Calculated properties

Na9NTe3 in Pm-3m, no. 221
functional: WC
remark: doubtful: it includes the strain energy of another functional's geometry
ΔEf: -0.56 eV/atom

KRbS in Pnma, no. 62
functional: SCAN
ΔEf: -1.26 eV/atom

AgLa5Se8 in I-4, no. 82
functional: PBEsol
ΔEf: -1.82 eV/atom

CuBa2H6 in I4/mmm, no. 139
functional: PBEsol
ΔEf: -0.36 eV/atom

GaVO4 (gallium vanadate) in C2/m, no. 12
functional: RPA@r2SCAN
ΔEf: -2.20 eV/atom

Bi2Tl2Ca in P6_3/mmc, no. 194
functional: LDA
ΔEf: -0.20 eV/atom

Ga2TaO4 in Imma, no. 74
functional: PBEsol
ΔEf: -1.76 eV/atom

ordered Ti0.5Zr0.5WC2 in P2/m, no. 10
functional: PET-OMAD-S (machine-learned potential)
ΔEf: -0.48 eV/atom

Sn2Cu3Sb in P4/mmm, no. 123
functional: rSCAN
remark: doubtful: it includes the strain energy of another functional's geometry
ΔEf: 0.34 eV/atom

ZnNi9Sb2 in P4/mmm, no. 123
functional: LDA
ΔEf: -0.20 eV/atom

TlGaFe6 in P4/mmm, no. 123
functional: HSE06
remark: doubtful: it relaxed to a cell whose proportions differ from the given one's by over 8%
ΔEf: 0.08 eV/atom

AlFe3Ti2 in P4/mmm, no. 123
functional: r²SCAN
ΔEf: -0.22 eV/atom

Ni4GeSi3 in P4mm
functional: r²SCAN
ΔEf: -0.32 eV/atom

CuGeSiP3 in Cc
functional: SOGGA11
remark: doubtful: it includes the strain energy of another functional's geometry
ΔEf: -0.15 eV/atom

Au4Cu4Ru in I4/mmm, no. 139
functional: SevenNet-l3i5 (machine-learned potential)
remark: doubtful: it relaxed to a cell whose proportions differ from the given one's by over 8%
ΔEf: 0.15 eV/atom

Ti3Mo in Immm
functional: LDA
remark: doubtful: it includes the strain energy of another functional's geometry
ΔEf: -0.06 eV/atom

RuIrScB2 in I-4m2, no. 119
functional: MACE-MPA-0 (machine-learned potential)
ΔEf: -0.59 eV/atom

Sn5InAg in P4/mmm, no. 123
functional: r2SCAN+SOC
remark: doubtful: it includes the strain energy of another functional's geometry
ΔEf: 0.22 eV/atom

Fe6IrGa in R-3m
functional: HSE06
ΔEf: -0.19 eV/atom

C12H4I4Se2S4 in P-1, no. 2
functional: rVV10
remark: doubtful: the cell isn't fully relaxed
ΔEf: 0.16 eV/atom

CH2P4 in P1
functional: RPA@r2SCAN
remark: doubtful: it includes the strain energy of another functional's geometry
ΔEf: 0.28 eV/atom

LaFAt2 in R3m, no. 160
functional: rev-vdW-DF2
ΔEf: -2.49 eV/atom

HfV3Mg2C2 in P3m1
functional: MS1
remark: doubtful: it includes the strain energy of another functional's geometry
ΔEf: -0.25 eV/atom

AlCu2Pt in P4/mmm, no. 123
functional: SCAN+rVV10
ΔEf: -0.61 eV/atom